Computed values

Compound, Space group, Method, Result
orthorhombic GaH2Cl3, "Cmcm, No. 63", HSE, calculated Eg 4.63 eV
orthorhombic Bi2SeS2, "Immm, No. 71", r2SCAN+rVV10 shifted to the HSE06 gap, long-wavelength refractive index 3.81; electronic part of the relative permittivity (εel) 14.5; 589 nm refractive index 4.86; long-wavelength refractive-index anisotropy 0.193; double refraction for 589 nm light 1.404; photon energy at which the direct absorption coefficient reaches 1 μm⁻¹ 1.38 eV
monoclinic indium selenide bromide, "C2/m, No. 12", r2SCAN with spin–orbit coupling, valence-band spin-splitting energy 0.00 meV; valence-band spin-splitting coefficient α 0.00 eV Å; conduction-band spin splitting Δc 0.00 meV; k-linear conduction-band spin-splitting coefficient 0.00 eV Å
orthorhombic magnesium iridium silicide (MgIrSi), "Pnma, No. 62", r²SCAN, Ir 5d contribution to N(EF) in states per eV per Ir atom 0.41; Si 3p contribution to N(EF) in states per eV per Si atom 0.39
NaCu2AmF8, I422, r2SCAN+U, abs(m_spin) on Cu (SOC) 0.76 μB; abs(m_spin) on Am (SOC) 5.25 μB; total spin magnetization with SOC 3.85 μB per formula unit
monoclinic palladium telluride (Pd5Te), "C2/m, No. 12", r²SCAN, unscreened free-carrier plasma energy ħω_p 4.57 eV; lowest of the three principal unscreened plasma energies 3.77 eV; −Re(ε)/Im(ε) at a wavelength of 633 nm 0.36; solar absorptance of an opaque sample 38 %; daylight transmittance of a 10 nm film 26 %; width of the photon-energy range with hyperbolic dispersion 0.00 eV
rhombohedral RhTe6Br3, "R-3c, No. 167", r2SCAN+rVV10 shifted to the HSE06 gap, long-wavelength refractive index 3.40; electronic part of the relative permittivity (εel) 11.5; 589 nm refractive index 4.67; long-wavelength refractive-index anisotropy 0.266; double refraction for 589 nm light 0.320; photon energy at which the direct absorption coefficient reaches 1 μm⁻¹ 1.91 eV
Ba4RhO, Cmcm, r²SCAN, ratio of absorption cross-section to particle volume for a small sphere suspended in water at wavelengths of 400 to 700 nm 29 μm²/μm³; ratio of absorption cross-section to particle volume for a small sphere suspended in water at wavelengths of 700 to 1350 nm 9.9 μm²/μm³
hexagonal hafnium zirconium boride (HfZr2B6), "P6/mmm, No. 191", r²SCAN, electric field gradient (EFG) Vzz at hafnium nuclei 10.3 ×10²¹ V/m²; EFG asymmetry parameter η at the Hf site 0.00; abs(CQ) for Hf 840 MHz; highest Hf NQR frequency 180 MHz; electric field gradient (EFG) Vzz at zirconium nuclei 4.25 ×10²¹ V/m²; EFG asymmetry parameter η at the Zr site 0.00
Sr2PdZnAl6, R-3, r²SCAN, absorptive part of the interband relative permittivity at 3 eV 16; absorptive part of the interband relative permittivity at 5 eV 4.0
monoclinic sodium actinium bismuth selenide (Na3AcBi2Se6), "C2/m, No. 12", r2SCAN+rVV10, mean Na Bader volume 9.8 Å³; mean Bi Bader volume 23.7 Å³; mean Ac Bader volume 25.4 Å³; mean Se Bader volume 38.1 Å³
La4MgTe7, Cm, r2SCAN+rVV10, effective mass of electrons along the crystallographic b axis 0.34 m0; electron effective mass me* at 3° from a 0.70 m0; electron effective mass me* at 3° from the (001) normal 1.9 m0
monoclinic Sc4SiAsSe2, "P2/m, No. 10", r²SCAN, bulk modulus B 85 GPa
tetragonal cesium potassium zinc fluoride (Cs2KZn2F7), "I4/mmm, No. 139", r²SCAN, per-atom electron population of the occupied Cs(5p) states 5.9; centroid of the occupied Cs 5p PDOS (E_VBM = 0) -5.87 eV; per-atom electron population of the occupied K(3p) states 6.0; centroid of the occupied K 3p PDOS (E_VBM = 0) -10.45 eV; per-atom electron population of the occupied Zn(3d) states 10; centroid of the occupied Zn 3d PDOS (E_VBM = 0) -3.18 eV
triclinic C10H8I3N2Sb, "P-1, No. 2", r2SCAN+rVV10, ΔE(VB1–VB2) 0.24 eV
tetragonal intermetallic Ca2Ag3AlSn4, "P-4m2, No. 115", r²SCAN, absorptive part of the interband relative permittivity at 0.5 eV 23; absorptive part of the interband relative permittivity at 0.75 eV 16; absorptive part of the interband relative permittivity at 1 eV 16; absorptive part of the interband relative permittivity at 1.25 eV 12; absorptive part of the interband relative permittivity at 1.5 eV 19; absorptive part of the interband relative permittivity at 2 eV 18